Computed values

r2SCAN+rVV10 run on ZrNbIr10 [C2/m, no. 12] finished: mean atomic volume = 14.8 Å³ per atom
AM05 run on SrInGeH [P3m1, no. 156] finished: mean atomic volume = 21.3 Å³ per atom